DFT results

- monoclinic ordered Sc0.25In0.5Al0.25N (space group #10), neutral Sc-on-In antisite defect (Sc_In) (site 1 of 2), 32-atom cell, from the pure elements: SevenNet-0 (machine-learned potential) formation energy E_f -4.34 eV